First-principles data

Crystal, Case, Method, Remark, "Log10 of an upper bound on the rate constant in s⁻¹ (300 °C, in 100 Pa of N2)"
gas-phase reaction SiCl3OC(CH3)(CHC(CH3)(O)) → SiCl3OC(CH3)(CHCO) + CH3, -, a collision-limit estimate on ωB97M(2)//PBE0-D3(BJ) with Lindemann falloff, not checked against measurements, -14.7
the gas-phase reaction Co(EtCp)2 → Co + [CH3][CH2][C]1[CH][CH][CH][CH]1[CH]1[CH][CH][CH][C]1[CH2][CH3], -, transition-state theory on r2SCAN-D4//PBE0-D3(BJ) with Lindemann falloff, "the same calculation in ωB97M-V missed its lab check on main-group rates; the saddle lies below the separated products; a ground state's spin is unsure; a bond opens before this saddle, over an unknown barrier; the products need a change of spin", -26.2
gas-phase reaction Al(CH3CH(CH2)CH3)2Cl → Al(CH3CH(CH2)CH3)Cl + CH3CH(CH2)CH3, -, a collision-limit estimate on CCSD(T)//PBE0-D3(BJ) with Lindemann falloff, not checked against measurements, -9.6
gas-phase reaction Al(N(CH3)2)2(acac) → Al(N(CH3)2)(CH3N)(acac) + CH3, acac: acetylacetonate, a collision-limit estimate on ωB97M(2)//PBE0-D3(BJ) with Lindemann falloff, not checked against measurements, -13.7
gas-phase reaction cyclo[CH(CH3)CH2CH2CH2CH2CH2] → cyclo[CH2CH2CH2CH2CH2CH] + CH3, -, a collision-limit estimate on ωB97M(2)//PBE0-D3(BJ) with Lindemann falloff, not checked against measurements, -15.2
gas-phase reaction AlBrCl2 → AlBrCl + Cl, -, a collision-limit estimate on r2SCAN-D4//PBE0-D3(BJ) with Lindemann falloff, not checked against measurements, -28.8
gas-phase reaction WOCl → WO + Cl, -, a collision-limit estimate on ωB97M-V//PBE0-D3(BJ) with Lindemann falloff, not checked against measurements; spin-orbit coupling is treated only roughly; a ground state's spin is unsure, -29.7
gas-phase reaction OCHCHCO → CHCHO + CO, -, a collision-limit estimate on ωB97M-V//PBE0-D3(BJ) with Lindemann falloff, "not checked against measurements; a species has a lower, rearranged form; the products need a change of spin", -12.4
gas-phase reaction Al(CH3)BrCl → Al(CH3)Br + Cl, -, a collision-limit estimate on PBE0-D3(BJ) with Lindemann falloff, not checked against measurements, -27.1
gas-phase reaction IrCl(CO)3 → Ir(CO)3 + Cl, -, a collision-limit estimate on ωB97M(2)//PBE0-D3(BJ) with Lindemann falloff, not checked against measurements, -18.9
gas-phase reaction Ru(CO)5 → Ru(CO)4 + CO, -, a collision-limit estimate on ωB97M(2)//PBE0-D3(BJ) with Lindemann falloff, not checked against measurements, 4.5
the gas-phase reaction Ta((CH3)3CN)(N(CH3)2)3 → Ta(CH3C(CH3)N)(N(CH3)2)3 + CH3, -, a collision-limit estimate on r2SCAN-D4//PBE0-D3(BJ) with Lindemann falloff, not checked against measurements, -4.0
the gas-phase reaction SiI3OCH3 → SiI2OCH3 + I, -, a collision-limit estimate on PBE0-D3(BJ) with Lindemann falloff, not checked against measurements, -8.7
the gas-phase reaction ZrCl3 → ZrCl2 + Cl, -, a collision-limit estimate on r2SCAN-D4//PBE0-D3(BJ) with Lindemann falloff, not checked against measurements; a ground state's spin is unsure, -32.4
the gas-phase reaction CH3CH(CH3)NCHCHO → CH3CHNCHCHO + CH3, -, a collision-limit estimate on CCSD(T)//PBE0-D3(BJ) with Lindemann falloff, not checked against measurements, -8.0
gas-phase reaction Al(Me-amd)I2 → AlI2 + Me-amd, "Me-amd: N,N'-dimethylacetamidinate", a collision-limit estimate on ωB97M(2)//PBE0-D3(BJ) with Lindemann falloff, not checked against measurements, -26.3